compound, space group, system, functional, remark, result
diamond-cubic Ge, -, "divacancy (V_Ge–V_Ge), at the measured lattice, charge -1, spin 1/2, about Cs symmetry, nucleus: Ge with 4 Ge at 2.45 to 2.50 Å, 4.48 Å from the atom with the most spin, mean of 2 alike", DFT-HSE06, this charge is never the stable one; may be spin-contaminated; the isotropic part lacks core polarization, ⁷³Ge Fermi contact hyperfine interaction -12.2 MHz; ⁷³Ge anisotropic hf coupling A_aniso (A∥ = A_iso + 2A_aniso) -2.24 MHz
aqueous cleavage of the Hf-O bond of Hf(OH)3-OSi(OH)3 (a cluster model of a silicate of Hf) by water, -, "pure-water hydrolysis, 3 explicit water molecules added", PBE0-D3(BJ)/SMD//B3LYP-D4, "this method missed its lab check; the metal has fewer neighbors than in many solids, so may react far more easily than its film; the metal may hold too few waters; ωB97M-V's barriers on metals are below measured ones; forms with a further bridge, which can be much lower, were left out", "effective activation Gibbs energy at 25 °C (maximum rise above the lowest preceding minimum, reactants included) 43.6 kJ mol⁻¹; log10 of the per-bond transition state theory rate in s⁻¹ at 25 °C in pure H2O 5.2"
α-PbO2-type TiO2 with 1 Dy for Ti and 1 F for O in 8 formula units, -, "lowest arrangement found, stress-free", DFT-PBEsol, the same calculation in r2SCAN+rVV10 missed its lab check; the α-PbO2-type cell is partly reconstructed; these methods wrongly put other TiO2 phases below rutile; the α-PbO2-type cell's phonons weren't tested, relative energy (rutile = 0) -32.2 meV per formula unit
Mg_W substitutional defect in amorphous W2C, -, averaged over sites, PBEsol on r2SCAN geometries, not checked against measurements; a learned potential made the glass; only 2 sites gave a value; sites were chosen for an easy hop of the host's atom, "defect-pair binding energy with a neighbouring V_W (positive: attractive, negative: repulsive) -0.07 eV"
bare TiN(100), -, "C atom (bonded to 2 H and 2 C) of intact adsorbed EtCOOH, coverage 0.86 per nm²", r2SCAN ΔSCF on r2SCAN+rVV10 geometries, "its lab check passed, but had no case like this; at best metastable, as a reacted form is lower; the hole is probably overscreened in this small cell; a charge-transfer final state, so the main line may lie higher", "C 1s core-level binding energy (CLBE, Fermi-level reference, aligned to one measured peak) 287.06 eV"
rutile-type TiO2 with 2 substitutional Al on the Ti sublattice and 1 vacancy on the O sublattice per 8-formula-unit cell, -, "lowest-energy configuration found, (110) film under -2% biaxial strain, space group Cm, ideal rutile axes with a ≤ b", DFT-PBEsol, the same calculation in PBEsol on the r2SCAN+rVV10 structure missed its lab check, optical dielectric constant ε_opt (E ∥ a) 5.34; bb component of the electronic dielectric tensor 5.34; electronic (ion-clamped) permittivity along c 6.26
tetragonal Nb4CoP, "P4/mcc, No. 124", crystal structure from r2SCAN, r2SCAN + spin-orbit coupling + Boltzmann transport with a constant mean free path, the same calculation in r2SCAN missed its lab check; the mean Hall coefficient's sign depends on the scattering that is assumed, "initial slope dρ_H/dB of the ordinary Hall resistivity for B ∥ a at 295 K (negative if electron-like) -1.12 ×10⁻¹⁰ m³/C; 295 K low-field ordinary Hall coefficient (B along c, electrons negative, holes positive) 3.92 ×10⁻¹⁰ m³/C; direction-averaged ordinary low-field Hall coefficient RH at 295 K (negative for electrons) 0.563 ×10⁻¹⁰ m³/C"
"hydroxylated monoclinic HfO2(-111) surface (2.3 terminal OH/nm², 2.3 bridging OH/nm²)", -, "surface Hf atom (bonded to 6 O, and to O of the adsorbate; 1.8 Å below the adsorbate-free surface's top heavy atom) beside intact adsorbed H2O, surface concentration Γ = 0.76 nm⁻²", r2SCAN ΔSCF on r2SCAN+rVV10 geometries, "its lab check passed, but had no case like this; less sure for a transition metal in a compound", Hf 4f7/2 chemical shift referenced to the substrate's own Hf 4f7/2 line 0.15 eV; initial-state component of the Hf 4f7/2 binding energy shift with respect to the substrate line 0.04 eV; ΔBE_final(Hf 4f7/2) vs. substrate peak 0.11 eV
reaction CCCHCHCHCC* + O* → CCCHCCHCC* + OH* on the Ru(10-15) surface, -, -, harmonic transition-state theory on optB88-vdW//rev-vdW-DF2, the same calculation in rev-vdW-DF2 missed its lab check on barriers, "200 °C forward rate constant per site at unit coverages, log10(k/s⁻¹) -2.3; 300 °C forward rate constant per site at unit coverages, log10(k/s⁻¹) 0.4; 400 °C forward rate constant per site at unit coverages, log10(k/s⁻¹) 2.4; log10 of the backward rate constant in site⁻¹ s⁻¹ at 300 °C and unit coverages 3.3"
cubic Ir, "Fm-3m, No. 225", "sheared along [100] on (001), cell otherwise free to relax", DFT-r2SCAN, past the first instability in r2SCAN, normal strain εn across the shear plane at γ = 12.2% 2.2 %; normal strain εn across the shear plane at γ = 14% 2.8 %; normal strain εn across the shear plane at γ = 15.8% 3.5 %; normal strain εn across the shear plane at γ = 17.5% 4.4 %
"Cl at O's lattice site in an m-ZrO2(010) stack between TiN(001) electrodes, excess O 5.5 nm⁻²", -, "site coordinated to 1 Ti and 2 Zr, 2.1 Å from the electrode's surface plane at interface 1, 9.2×10¹³ cm⁻²", LAK, one site in one model, "electron transfer to the electrode from the defect (QTAIM/Bader), number of electrons 0.38; QTAIM atomic charge of Cl -0.71 e"
gaseous VOF3 in the saturated vapor over solid VOF3, -, "layered structure, space group P21/c, 4 formula units per primitive cell", rev-vdW-DF2, "this method missed its lab check on differences between like compounds; melting and decomposition are ignored; the volume may be wrong, to judge by measurements; this functional's sublimation energies depend on the pseudopotentials", mole fraction in the saturated vapor at a total pressure of 1 Torr 1
"decomposition of adsorbed cyclo[CH2CH2CH2CHCHCH] to adsorbed 1,3-cyclohexadiene and adsorbed H on W(110)", -, "chd: 1,3-cyclohexadiene", rev-vdW-DF2, not checked against measurements, "energy change of the surface reaction, each species adsorbed on its own -0.52 eV"
Ce-doped tetragonal ZrO2 (P42/nmc) with 6.25% of the cation sites substituted, -, "epitaxially strained to the (111) plane of the polar phase at -2% biaxial strain, in its own lowest-energy orientation, single Zr30Ce2O64 SQS", r2SCAN+rVV10, this method missed its lab check; functionals disagree widely, "⟨ε^S⟩, static relative permittivity 45.6; strain-clamped static relative permittivity normal to the film, c axis at about 55° to the normal 62.2; smallest principal component of the clamped static dielectric tensor 19.2; intermediate principal static dielectric constant (strain-clamped) 39.0; maximum principal value of the clamped static dielectric tensor (constant strain) 78.6"
gaseous GaCl2(NHtBu), -, name: (tert-butylamido)dichlorogallium, PBE0-D3(BJ)//ωB97X-D3(BJ), -, vertical ionization energy 8.96 eV
Rh(C2H4)F5* → RhF5* + C2H4* on Rh(111), -, -, r2SCAN+rVV10//rev-vdW-DF2, the same calculation in rev-vdW-DF2 missed its lab check; the energy of spin polarization is rev-vdW-DF2's; the slab's lower magnetic state isn't used, Ea from the adsorbed reactant 1.48 eV